Simulation summary

gas-phase abstraction from Ti(CH3)Cl3 by CH3 to form Ti(CH3)Cl2 and CH3Cl by r2SCAN-D4//ωB97X-D3(BJ) (remark: the same calculation in ωB97M-V missed its lab check on transition metals' reaction enthalpies) -> heat of reaction ΔH at 298 K 98.6 kJ/mol
gas-phase oxidative addition of N2H4 to Ni(CO)3 to form Ni(NH2)2(CO)3 by ωB97M-V//ωB97X-D3(BJ) (ωB97X-V for some structures) (remark: this method missed its lab check on transition metals' reaction enthalpies; a species has a lower, rearranged form; a species is a high-lying triplet, not what would really form) -> heat of reaction ΔH at 298 K 88.5 kJ/mol, reaction Gibbs energy ΔrG at 100 °C and 1 bar 126.9 kJ/mol, reaction Gibbs energy ΔrG at 200 °C and 1 bar 137.3 kJ/mol, reaction Gibbs energy ΔrG at 300 °C and 1 bar 147.3 kJ/mol, reaction Gibbs energy ΔrG at 400 °C and 1 bar 156.9 kJ/mol
gas-phase abstraction Co(EtCp)2 + OH → Co(cyclo[C(CHCH3)CHCHCHCH])(EtCp) + H2O by r2SCAN-D4//ωB97X-D3(BJ) (remark: the same calculation in ωB97M-V missed its lab check on transition metals' reaction enthalpies) -> heat of reaction ΔH at 298 K -128.3 kJ/mol
gas-phase protolysis Ru(acac)3 + HI → Ru(acac)2I + Hacac, Hacac: acetylacetone (enol), acac: acetylacetonate by r2SCAN-D4//ωB97X-D3(BJ) (remark: the same calculation in ωB97M-V missed its lab check on transition metals' reaction enthalpies) -> heat of reaction ΔH at 298 K 52.7 kJ/mol
gas-phase abstraction Ru(PhEt)(chd) + F → Ru(cyclo[C(CHCH3)CHCHCHCHCH])(chd) + HF, PhEt: ethylbenzene, chd: 1,3-cyclohexadiene by r2SCAN-D4//ωB97X-D3(BJ) (remark: the same calculation in ωB97M-V missed its lab check on transition metals' reaction enthalpies) -> heat of reaction ΔH at 298 K -205.1 kJ/mol
exchange reaction Hf(C2H5)2F2(g) + Zn(C2H5)2(g) → Hf(C2H5)3F(g) + Zn(C2H5)F(g) by PBE0-D3(BJ)//ωB97X-D3(BJ) (remark: not checked against measurements) -> heat of reaction ΔH at 298 K 119.1 kJ/mol
reaction of In(CH3O)(CH3)2 with CH3OH to form In(CH3O)2(CH3) and CH4 in the gas phase by CCSD(T)//ωB97X-D3(BJ) -> heat of reaction ΔH at 298 K -48.6 kJ/mol
reaction of MoCl2I2 with HI to form MoClI3 and HCl in the gas phase by CCSD(T)//ωB97X-D3(BJ) (remark: the same calculation in ωB97M-V missed its lab check on transition metals' reaction enthalpies) -> heat of reaction ΔH at 298 K -16.4 kJ/mol
gas-phase oxidative addition of H2O to Pt(CH3)2(CO) to form PtH(CH3)2(OH)(CO) by r2SCAN-D4//ωB97X-D3(BJ) (remark: the same calculation in ωB97M-V missed its lab check on transition metals' reaction enthalpies; a species has a lower, rearranged form) -> heat of reaction ΔH at 298 K 31.9 kJ/mol
gas-phase protolysis Hf(N(CH3)2)3Cp + CH3OH → Hf(N(CH3)2)3(CH3O) + CpH by r2SCAN-D4//ωB97X-D3(BJ) (remark: the same calculation in ωB97M-V missed its lab check on transition metals' reaction enthalpies) -> heat of reaction ΔH at 298 K 4.3 kJ/mol
reaction SiH3N(CH3)2 + H2O2 → SiH2(N(CH3)2)(OOH) + H2 in the gas phase by ωB97M-V//ωB97X-D3(BJ) -> heat of reaction ΔH at 298 K -98.7 kJ/mol, reaction Gibbs energy ΔrG at 100 °C and 1 bar -80.7 kJ/mol, reaction Gibbs energy ΔrG at 200 °C and 1 bar -76.0 kJ/mol, reaction Gibbs energy ΔrG at 300 °C and 1 bar -71.5 kJ/mol, reaction Gibbs energy ΔrG at 400 °C and 1 bar -67.3 kJ/mol
gas-phase oxidative addition of Si2H6 to the ruthenium complex Ru(cod)(CO)2, yielding Ru(SiH3)2(cod)(CO)2, cod: 1,5-cyclooctadiene by ωB97M-V//ωB97X-D3(BJ) (remark: this method missed its lab check on transition metals' reaction enthalpies) -> heat of reaction ΔH at 298 K -185.4 kJ/mol, reaction Gibbs energy ΔrG at 100 °C and 1 bar -113.1 kJ/mol, reaction Gibbs energy ΔrG at 200 °C and 1 bar -93.7 kJ/mol, reaction Gibbs energy ΔrG at 300 °C and 1 bar -74.4 kJ/mol, reaction Gibbs energy ΔrG at 400 °C and 1 bar -55.3 kJ/mol
the gas-phase protolysis ReCl5 + (CH3)2NNH2 → Re(CH3N(CH3)NH)Cl4 + HCl by PW6B95-D3(BJ)//ωB97X-D3(BJ) (remark: the same calculation in ωB97M-V missed its lab check on transition metals' reaction enthalpies; strong spin-orbit coupling is left out) -> heat of reaction ΔH at 298 K -71.5 kJ/mol
gas-phase exchange reaction between BCl3 and Si(CH3)3N(CH3)2 to form BCl2N(CH3)2 + SiCl(CH3)3 by r2SCAN-D4//ωB97X-D3(BJ) (remark: not checked against measurements) -> heat of reaction ΔH at 298 K -122.6 kJ/mol
gas-phase reaction Ru(C2H5)Cp(CO)2 + SiCl(OSiH3)3 → Ru(C2H5)Cl(CO)2 + Si(OSiH3)3(cyclo[CHCHCHCHCH]), second reactant: a molecular model of a chloride; surface modeled: silica by ωB97M-V//ωB97X-D3(BJ) (remark: not checked against measurements) -> heat of reaction ΔH at 298 K 171.8 kJ/mol, reaction Gibbs energy ΔrG at 100 °C and 1 bar 170.4 kJ/mol, reaction Gibbs energy ΔrG at 200 °C and 1 bar 169.2 kJ/mol, reaction Gibbs energy ΔrG at 300 °C and 1 bar 167.9 kJ/mol, reaction Gibbs energy ΔrG at 400 °C and 1 bar 166.4 kJ/mol
gas-phase oxidative addition WCp2 + Cl2 → WCp2Cl2 by r2SCAN-D4//ωB97X-D3(BJ) (remark: the same calculation in ωB97M-V missed its lab check on transition metals' reaction enthalpies; strong spin-orbit coupling is left out) -> heat of reaction ΔH at 298 K -452.3 kJ/mol
gas-phase protolysis Cu(acac)2 + (CH3)3CNH2 → Cu((CH3)3CNH)(acac) + Hacac, Hacac: acetylacetone (enol), acac: acetylacetonate by PBE0-D3(BJ)//ωB97X-D3(BJ) (remark: the same calculation in ωB97M-V missed its lab check on transition metals' reaction enthalpies) -> heat of reaction ΔH at 298 K 86.8 kJ/mol
gas-phase ligand exchange CoCl2 + Al(N(CH3)2)3 → Co(N(CH3)2)Cl + Al(N(CH3)2)2Cl by r2SCAN-D4//ωB97X-D3(BJ) (remark: not checked against measurements) -> heat of reaction ΔH at 298 K -17.2 kJ/mol
exchange reaction WH(O)2Cl(g) + AlH3(g) → WH2(O)2(g) + AlH2Cl(g) by CCSD(T)//ωB97X-D3(BJ) (remark: not checked against measurements) -> heat of reaction ΔH at 298 K -10.0 kJ/mol
exchange reaction WHBr4(g) + AlH3(g) → WH2Br3(g) + AlH2Br(g) by PBE0-D3(BJ)//ωB97X-D3(BJ) (remark: not checked against measurements; strong spin-orbit coupling is left out) -> heat of reaction ΔH at 298 K -76.8 kJ/mol
gas-phase protolysis NbH3Cp2 + N2H4 → NbH3(NH2NH)Cp + CpH by PW6B95-D3(BJ)//ωB97X-D3(BJ) (remark: the same calculation in ωB97M-V missed its lab check on transition metals' reaction enthalpies) -> heat of reaction ΔH at 298 K 119.7 kJ/mol
exchange reaction WBr5(g) + SiH2I2(g) → WBr4I(g) + SiH2BrI(g) by PW6B95-D3(BJ)//ωB97X-D3(BJ) (remark: not checked against measurements; strong spin-orbit coupling is left out) -> heat of reaction ΔH at 298 K -10.8 kJ/mol
exchange reaction BCl2CH3(g) + Al(CH3)3(g) → BCl(CH3)2(g) + Al(CH3)2Cl(g) by CCSD(T)//ωB97X-D3(BJ) (remark: not checked against measurements) -> heat of reaction ΔH at 298 K -97.2 kJ/mol
gas-phase reaction IrCl3 → IrCl2 + Cl by optB88-vdW//PBE0-D3(BJ) (remark: not checked against measurements; spin-orbit coupling is treated only roughly) -> ΔH_rxn at 298 K 278.2 kJ/mol
gas-phase abstraction from Zn(C2H5)2 by NH2 to form Zn(CH3CH)(C2H5) and NH3 by CCSD(T)//ωB97X-D3(BJ) -> heat of reaction ΔH at 298 K -47.6 kJ/mol
gas-phase abstraction Si(CH3)3(N(CH3)2) + Cl → Si(CH3)3(N(CH2)(CH3)) + HCl by PW6B95-D3(BJ)//ωB97X-D3(BJ) -> heat of reaction ΔH at 298 K -57.2 kJ/mol
gas-phase oxidative addition Ir(MeC(NMe)2)(CO) + Si2H6 → Ir(MeC(NMe)2)(SiH3)2(CO), Me-amd: N,N'-dimethylacetamidinate by r2SCAN-D4//ωB97X-D3(BJ) (remark: the same calculation in ωB97M-V missed its lab check on transition metals' reaction enthalpies) -> heat of reaction ΔH at 298 K -291.4 kJ/mol
gas-phase abstraction Pt(MeCp)(CH3)3 + Br → Pt(MeCp)(CH2)(CH3)2 + HBr by PW6B95-D3(BJ)//ωB97X-D3(BJ) (remark: the same calculation in ωB97M-V missed its lab check on transition metals' reaction enthalpies) -> heat of reaction ΔH at 298 K 51.7 kJ/mol
gas-phase oxidative addition of SiHCl3 to MoCl4 to form MoH(SiCl3)Cl4 by ωB97M-V//ωB97X-D3(BJ) (remark: this method missed its lab check on transition metals' reaction enthalpies) -> heat of reaction ΔH at 298 K 149.6 kJ/mol, reaction Gibbs energy ΔrG at 100 °C and 1 bar 217.0 kJ/mol, reaction Gibbs energy ΔrG at 200 °C and 1 bar 235.3 kJ/mol, reaction Gibbs energy ΔrG at 300 °C and 1 bar 253.4 kJ/mol, reaction Gibbs energy ΔrG at 400 °C and 1 bar 271.3 kJ/mol
gas-phase oxidative addition of H2S to RhCl(CO)2 to form RhH(SH)Cl(CO)2 by CCSD(T)//ωB97X-D3(BJ) (remark: the same calculation in ωB97M-V missed its lab check on transition metals' reaction enthalpies) -> heat of reaction ΔH at 298 K -41.4 kJ/mol
reaction of SiCl(CH3)3 with PH3 to form CH3SiCl(CH3)PH2 and CH4 in the gas phase by CCSD(T)//ωB97X-D3(BJ) -> heat of reaction ΔH at 298 K -14.1 kJ/mol
exchange reaction SiH(CH3)3(g) + GeH4(g) → SiH2(CH3)2(g) + GeH3CH3(g) by ωB97M-V//ωB97X-D3(BJ) (remark: not checked against measurements) -> heat of reaction ΔH at 298 K 18.6 kJ/mol, reaction Gibbs energy ΔrG at 100 °C and 1 bar 11.9 kJ/mol, reaction Gibbs energy ΔrG at 200 °C and 1 bar 10.1 kJ/mol, reaction Gibbs energy ΔrG at 300 °C and 1 bar 8.3 kJ/mol, reaction Gibbs energy ΔrG at 400 °C and 1 bar 6.6 kJ/mol